1. aqueous cleavage of the Ge-Si bond of GeH-Si at a corner of a ten-atom cage cut from silicon and capped with H, as on a (111) face, with Si elsewhere (a cluster model of SiGe) by F⁻, 3 further explicit waters, etchant at 1 mol/L, direct path with no adduct: ωB97M-V/SMD//B3LYP-D4 (remark: this method missed its lab check) electronic energy of the reactant complex relative to the separated reactants -28.9 kJ/mol, electronic energy of the first transition state relative to the separated reactants (Ge-F forms, Ge-O forms and Ge-Si breaks) 106.9 kJ/mol, electronic energy of the intermediate relative to the separated reactants (with the bond broken and a new group on the center) 94.6 kJ/mol, electronic energy of the second transition state relative to the separated reactants (H transfer) 119.6 kJ/mol, electronic energy of the product complex relative to the separated reactants 15.1 kJ/mol
2. Si–C bond cleavage by aqueous OH⁻ in the low-k organosilicate cluster model SiF3-CH3, 2 further explicit waters, etchant at 1 mol/L, associative path: ωB97M-V/SMD//B3LYP-D4 (remark: this method missed its lab check) electronic energy of the reactant complex relative to the separated reactants -14.9 kJ/mol, electronic energy of the first transition state relative to the separated reactants (Si-O forms and H transfer) -14.0 kJ/mol, electronic energy of the intermediate relative to the separated reactants (adduct) -124.0 kJ/mol, electronic energy of the second transition state relative to the separated reactants (Si-O forms, Si-C breaks and H transfer) 23.9 kJ/mol, electronic energy of the product complex relative to the separated reactants -219.7 kJ/mol
3. the aqueous cleavage of the Si-N bond of Si(NHSiH3)2(OH)-NHSiH3 (a cluster model of silicon nitride) by NH2OH (by its O), 3 further explicit waters, etchant at 1 mol/L, associative path: ωB97M-V/SMD//B3LYP-D4 (remark: this method missed its lab check) electronic energy of the reactant complex relative to the separated reactants -37.2 kJ/mol, electronic energy of the first transition state relative to the separated reactants (Si-O forms) -10.0 kJ/mol, electronic energy of the first intermediate relative to the separated reactants (adduct) -22.9 kJ/mol, electronic energy of the second transition state relative to the separated reactants (H transfer) 5.1 kJ/mol, electronic energy of the second intermediate relative to the separated reactants (adduct) -43.1 kJ/mol, electronic energy of the third intermediate relative to the separated reactants (adduct) -41.7 kJ/mol
4. the aqueous oxidation of the Si-H bond of Si(BH3⁻)(SiH3)(OH)-H (a cluster model of silicon with boron) by HO2⁻, 3 further explicit waters, etchant at 1 mol/L, multistep oxidation: ωB97M-V/SMD//B3LYP-D4 (remark: this method missed its lab check; continuum solvation is poor at so high a charge) electronic energy of the reactant complex relative to the separated reactants -44.1 kJ/mol, electronic energy of the first transition state relative to the separated reactants (Si-O forms) -12.3 kJ/mol, electronic energy of the intermediate relative to the separated reactants (adduct) -14.3 kJ/mol, electronic energy of the second transition state relative to the separated reactants (H-O forms, Si-H breaks, O-O breaks and H transfer) 34.7 kJ/mol, electronic energy of the product complex relative to the separated reactants -475.0 kJ/mol
5. aqueous cleavage of the In-O bond of In(OH)2(H2O)-OSn(OH)3 (a cluster model of an oxide of In, Ga, Zn or Sn, such as IGZO or ITO) by HF2⁻, 3 further explicit waters, etchant at 1 mol/L, a path on which the metal first binds the new group: ωB97M-V/SMD//B3LYP-D4 (remark: this method missed its lab check; includes the metal's uptake of water; the metal may hold too few waters; forms with a further bridge, which can be much lower, were left out) electronic energy of the reactant complex relative to the separated reactants -171.2 kJ/mol, electronic energy of the first transition state relative to the separated reactants (In-F forms) -136.7 kJ/mol, electronic energy of the first intermediate relative to the separated reactants (with the bond whole and a new group other than water on the metal) -194.8 kJ/mol, electronic energy of the second transition state relative to the separated reactants (In-F forms) -163.2 kJ/mol, electronic energy of the second intermediate relative to the separated reactants (with the bond whole and a new group other than water on the metal) -206.5 kJ/mol, electronic energy of the third transition state relative to the separated reactants (In-O breaks) -169.3 kJ/mol
6. oxidation of the Si-Si bond in the silicon cluster model SiH(SiH3)2-SiH3 by aqueous H2O2/HF, 3 further explicit waters, etchant at 1 mol/L, its parts already together, multistep oxidation: ωB97M-V/SMD//B3LYP-D4 (remark: this method missed its lab check) electronic energy of the reactant complex relative to the separated reactants -19.2 kJ/mol, electronic energy of the first transition state relative to the separated reactants (Si-O forms and 4 H transfers) 62.1 kJ/mol, electronic energy of the intermediate relative to the separated reactants (with the bond whole) 56.7 kJ/mol, electronic energy of the second transition state relative to the separated reactants (Si-O forms, Si-Si breaks, O-O breaks and 2 H transfers) 75.7 kJ/mol, electronic energy of the product complex relative to the separated reactants -508.1 kJ/mol
7. the aqueous cleavage of the Si-F bond of Si(OH)3-F by water (helped by HF), 3 further explicit waters, etchant at 1 mol/L, associative path: ωB97M-V/SMD//B3LYP-D4 (remark: this method missed its lab check) electronic energy of the reactant complex relative to the separated reactants -45.2 kJ/mol, electronic energy of the first transition state relative to the separated reactants (Si-O forms and 3 H transfers) -9.8 kJ/mol, electronic energy of the intermediate relative to the separated reactants (adduct) -20.7 kJ/mol, electronic energy of the second transition state relative to the separated reactants (Si-F breaks and H transfer) 3.0 kJ/mol, electronic energy of the product complex relative to the separated reactants -17.3 kJ/mol
8. F⁻-promoted Si–O bond hydrolysis of the SiO2 cluster model Si(OH)2F-OSiH3 in water, 3 further explicit waters, etchant at 1 mol/L, associative path: ωB97M-V/SMD//B3LYP-D4 (remark: this method missed its lab check) electronic energy of the reactant complex relative to the separated reactants -65.4 kJ/mol, electronic energy of the first transition state relative to the separated reactants (Si-O forms) -39.0 kJ/mol, electronic energy of the first intermediate relative to the separated reactants (adduct) -45.7 kJ/mol, electronic energy of the second intermediate relative to the separated reactants (adduct) -39.5 kJ/mol, electronic energy of the third transition state relative to the separated reactants (Si-O breaks and H transfer) -22.5 kJ/mol, electronic energy of the product complex relative to the separated reactants -56.3 kJ/mol
9. the aqueous cleavage of the Si-O bond of SiF3-OSi(CH3)3 (a cluster model of a silylated oxide or low-k film) by H3PO4, 3 further explicit waters, etchant at 1 mol/L, associative path: ωB97M-V/SMD//B3LYP-D4 (remark: this method missed its lab check) electronic energy of the reactant complex relative to the separated reactants -33.8 kJ/mol, electronic energy of the first transition state relative to the separated reactants (Si-O forms) -31.1 kJ/mol, electronic energy of the first intermediate relative to the separated reactants (adduct) -45.2 kJ/mol, electronic energy of the second transition state relative to the separated reactants (Si-O forms) -30.1 kJ/mol, electronic energy of the second intermediate relative to the separated reactants (adduct) -51.8 kJ/mol, electronic energy of the third transition state relative to the separated reactants (H transfer) -50.3 kJ/mol
10. aqueous-phase oxidation by peroxyacetic acid of the Si-Si bond in silicon modeled as a SiH2F-SiH3 cluster, 3 further explicit waters, etchant at 1 mol/L, multistep oxidation: ωB97M-V/SMD//B3LYP-D4 (remark: this method missed its lab check) electronic energy of the reactant complex relative to the separated reactants -29.6 kJ/mol, electronic energy of the first transition state relative to the separated reactants (Si-O forms and 2 H transfers) -10.8 kJ/mol, electronic energy of the intermediate relative to the separated reactants (adduct) -15.4 kJ/mol, electronic energy of the second transition state relative to the separated reactants (Si-O forms, Si-Si breaks, O-O breaks and 2 H transfers) 23.7 kJ/mol, electronic energy of the product complex relative to the separated reactants -576.6 kJ/mol
11. water-induced Ge–O bond scission in the SiGe-oxide model cluster Ge(OH)3-OSiH3 in aqueous media, 3 further explicit waters, in pure water, associative path: ωB97M-V/SMD//B3LYP-D4 (remark: this method missed its lab check) electronic energy of the reactant complex relative to the separated reactants -41.0 kJ/mol, electronic energy of the first transition state relative to the separated reactants (Ge-O forms) -28.2 kJ/mol, electronic energy of the first intermediate relative to the separated reactants (adduct) -39.0 kJ/mol, electronic energy of the second transition state relative to the separated reactants (2 H transfers) -11.0 kJ/mol, electronic energy of the second intermediate relative to the separated reactants (adduct) -16.4 kJ/mol, electronic energy of the third transition state relative to the separated reactants (H transfer) -10.3 kJ/mol
12. wet-etch step in which aqueous OH⁻ cleaves Ge(OH)3-Cl at the Ge-Cl bond, 3 further explicit waters, etchant at 1 mol/L, associative path: ωB97M-V/SMD//B3LYP-D4 (remark: this method missed its lab check) electronic energy of the reactant complex relative to the separated reactants -94.3 kJ/mol, electronic energy of the first transition state relative to the separated reactants (Ge-O forms) -70.2 kJ/mol, electronic energy of the first intermediate relative to the separated reactants (adduct) -76.2 kJ/mol, electronic energy of the second transition state relative to the separated reactants (H transfer) -62.1 kJ/mol, electronic energy of the second intermediate relative to the separated reactants (adduct) -68.4 kJ/mol, electronic energy of the third transition state relative to the separated reactants (Ge-Cl breaks and 2 H transfers) -62.4 kJ/mol
13. aqueous reaction of the OH⁻ anion with Zn(OH)(H2O)2-OZn(OH)(H2O)2 (a model cluster for oxides of In, Ga, Zn or Sn, including IGZO and ITO) that breaks the Zn-O bond, 3 further explicit waters, etchant at 1 mol/L, hydrolysis: ωB97M-V/SMD//B3LYP-D4 (remark: this method missed its lab check; includes the metal's uptake of water; the metal may hold too few waters; forms with a further bridge, which can be much lower, were left out) electronic energy of the reactant complex relative to the separated reactants -121.4 kJ/mol, electronic energy of the transition state relative to the separated reactants (Zn-O forms and Zn-O breaks) -77.6 kJ/mol, electronic energy of the product complex relative to the separated reactants -101.0 kJ/mol
14. Si–O bond cleavage in Si(OH)3-OSiH3 (a cluster model of SiO2) by F⁻ in aqueous solution, no further explicit waters, etchant at 1 mol/L, associative path: ωB97M-V/SMD//B3LYP-D4 (remark: this method missed its lab check; with so few waters the separated reactants lie too high, so the etchant seems too reactive) electronic energy of the reactant complex relative to the separated reactants -60.3 kJ/mol, electronic energy of the first transition state relative to the separated reactants (Si-F forms) -60.6 kJ/mol, electronic energy of the intermediate relative to the separated reactants (adduct) -94.1 kJ/mol, electronic energy of the second transition state relative to the separated reactants (Si-O breaks) -42.9 kJ/mol, electronic energy of the product complex relative to the separated reactants -58.9 kJ/mol
15. the aqueous cleavage of the In-P bond of InCl2(H2O)-PH2 (a cluster model of InP) by H3PO4, 3 further explicit waters, etchant at 1 mol/L, a path on which the metal first binds the new group: ωB97M-V/SMD//B3LYP-D4 (remark: this method missed its lab check; includes the metal's uptake of water; the metal may hold too few waters) electronic energy of the reactant complex relative to the separated reactants -50.8 kJ/mol, electronic energy of the first transition state relative to the separated reactants (In-O forms) -38.4 kJ/mol, electronic energy of the first intermediate relative to the separated reactants (with the bond whole and a new group other than water on the metal) -69.0 kJ/mol, electronic energy of the second transition state relative to the separated reactants (2 H transfers) -2.5 kJ/mol, electronic energy of the second intermediate relative to the separated reactants (with the bond whole and a new group other than water on the metal) -83.9 kJ/mol, electronic energy of the third transition state relative to the separated reactants (In-P breaks) -55.8 kJ/mol
16. acid hydrolysis of the Si–N bond in the silicon nitride cluster model Si(NH2)2F-NHSiH3 by H3O⁺ in aqueous solution, 1 further explicit water, etchant at 1 mol/L, associative path: ωB97M-V/SMD//B3LYP-D4 (remark: this method missed its lab check; with so few waters the separated reactants lie too high, so the etchant seems too reactive) electronic energy of the reactant complex relative to the separated reactants -85.0 kJ/mol, electronic energy of the first transition state relative to the separated reactants (Si-O forms) -70.0 kJ/mol, electronic energy of the first intermediate relative to the separated reactants (adduct) -105.6 kJ/mol, electronic energy of the second transition state relative to the separated reactants (2 H transfers) -80.7 kJ/mol, electronic energy of the second intermediate relative to the separated reactants (adduct) -168.6 kJ/mol, electronic energy of the third transition state relative to the separated reactants (Si-O forms and H transfer) -96.9 kJ/mol
17. hydrolytic Si–N scission mediated by aqueous H3PO4 in a Si(NH2)2F-N(SiH3)2 cluster representing silicon nitride, 3 further explicit waters, etchant at 1 mol/L, associative path: ωB97M-V/SMD//B3LYP-D4 (remark: this method missed its lab check) electronic energy of the reactant complex relative to the separated reactants -56.5 kJ/mol, electronic energy of the first transition state relative to the separated reactants (Si-O forms) -44.2 kJ/mol, electronic energy of the first intermediate relative to the separated reactants (adduct) -80.3 kJ/mol, electronic energy of the second transition state relative to the separated reactants (H transfer) -73.6 kJ/mol, electronic energy of the second intermediate relative to the separated reactants (adduct) -89.9 kJ/mol, electronic energy of the third transition state relative to the separated reactants (H transfer) -88.4 kJ/mol
18. oxidation by aqueous H2O2 of the Ge–H bond in SiGe modeled as a GeH(SiH3)2–H cluster, 3 further explicit waters, etchant at 1 mol/L, one-step oxidation: ωB97M-V/SMD//B3LYP-D4 (remark: this method missed its lab check) electronic energy of the reactant complex relative to the separated reactants -19.6 kJ/mol, electronic energy of the product complex relative to the separated reactants -386.3 kJ/mol
19. low-k OSG Si-C scission by F⁻(aq) with NH4⁺(aq) (cluster model Si(OH)3-CH3), 3 further explicit waters, etchant at 1 mol/L, its parts already together, associative path: ωB97M-V/SMD//B3LYP-D4 (remark: this method missed its lab check) electronic energy of the reactant complex relative to the separated reactants -55.5 kJ/mol, electronic energy of the first transition state relative to the separated reactants (Si-F forms) -14.0 kJ/mol, electronic energy of the intermediate relative to the separated reactants (adduct) -29.9 kJ/mol, electronic energy of the second transition state relative to the separated reactants (Si-C breaks and H transfer) 105.3 kJ/mol, electronic energy of the product complex relative to the separated reactants -121.2 kJ/mol
20. the aqueous cleavage of the Si-O bond of C8H24O4Si4 (SMILES C[Si]1(C)O[Si](C)(C)O[Si:1](C)(C)[O:2][Si](C)(C)O1, between its mapped atoms) by acid hydrolysis with H3O⁺, 3 further explicit waters, etchant at 1 mol/L, associative path: ωB97M-V/SMD//B3LYP-D4 (remark: this method missed its lab check; probably too high, as the hydronium must stay beside the bond) electronic energy of the reactant complex relative to the separated reactants -55.8 kJ/mol, electronic energy of the intermediate relative to the separated reactants (adduct) 12.2 kJ/mol, electronic energy of the second transition state relative to the separated reactants (Si-O breaks and H transfer) 16.9 kJ/mol, electronic energy of the product complex relative to the separated reactants -30.3 kJ/mol
21. water attack on cluster-modeled SiGe (SiH2(OH)-GeH3) with Si-Ge bond rupture in aqueous solution, 3 further explicit waters, in pure water, associative path: ωB97M-V/SMD//B3LYP-D4 (remark: this method missed its lab check) electronic energy of the reactant complex relative to the separated reactants -30.7 kJ/mol, electronic energy of the first transition state relative to the separated reactants (Si-O forms and 2 H transfers) 45.0 kJ/mol, electronic energy of the first intermediate relative to the separated reactants (adduct) 39.7 kJ/mol, electronic energy of the second transition state relative to the separated reactants (Si-Ge breaks) 42.5 kJ/mol, electronic energy of the second intermediate relative to the separated reactants (with the bond broken and a new group on the center) 16.6 kJ/mol, electronic energy of the third transition state relative to the separated reactants (2 H transfers) 32.9 kJ/mol
22. aqueous oxidation of the Ge-Ge bond of GeH2(GeH3)-GeH3 (a cluster model of germanium) by H2O2 with NH3, 3 further explicit waters, etchant at 1 mol/L, its parts already together, one-step oxidation: ωB97M-V/SMD//B3LYP-D4 (remark: this method missed its lab check) electronic energy of the reactant complex relative to the separated reactants -30.2 kJ/mol, electronic energy of the product complex relative to the separated reactants -377.7 kJ/mol
23. Al-O bond breaking by HCl(aq) in Al2O3 modeled as an AlF2(H2O)-OAl(OH)2(H2O) cluster, 3 further explicit waters, etchant at 1 mol/L, its parts already together, a path on which the metal first binds the new group: ωB97M-V/SMD//B3LYP-D4 (remark: this method missed its lab check; includes the metal's uptake of water; the metal may hold too few waters; forms with a further bridge, which can be much lower, were left out) electronic energy of the reactant complex relative to the separated reactants -110.6 kJ/mol, electronic energy of the first transition state relative to the separated reactants (Al-Cl forms) -79.7 kJ/mol, electronic energy of the intermediate relative to the separated reactants (with the bond whole and a new group other than water on the metal) -102.5 kJ/mol, electronic energy of the second transition state relative to the separated reactants (Al-O breaks) -70.1 kJ/mol, electronic energy of the product complex relative to the separated reactants -79.3 kJ/mol
24. the aqueous cleavage of the Si-Si bond of SiH3-SiH3 (a cluster model of silicon) by water (helped by HF), 3 further explicit waters, etchant at 1 mol/L, direct path with no adduct: ωB97M-V/SMD//B3LYP-D4 (remark: this method missed its lab check) electronic energy of the reactant complex relative to the separated reactants -16.7 kJ/mol, electronic energy of the transition state relative to the separated reactants (Si-O forms, Si-Si breaks and 5 H transfers) 99.6 kJ/mol, electronic energy of the product complex relative to the separated reactants -89.6 kJ/mol